First-principles data

clean (100) surface of copper, surface Cu atom (bonded to 8 Cu, and to N of the adsorbate; 0.1 Å above the adsorbate-free surface's top heavy atom) beside reacted N2O (split into N2 (on Cu) and O (on Cu)), coverage 0.99 per nm² by r²SCAN ΔSCF on r²SCAN+rVV10 geometries (remark: other products may be lower) => Cu 2p3/2 binding energy (referenced to the Fermi level, calibrated to one measured line) 932.82 eV, copper 2p3/2 core-electron binding energy shift (ΔCEBE) from the same level in the substrate 0.01 eV, initial-state term of ΔEB(Cu 2p3/2) relative to the substrate line 0.01 eV, final-state term of ΔEB(Cu 2p3/2) relative to the substrate peak 0.00 eV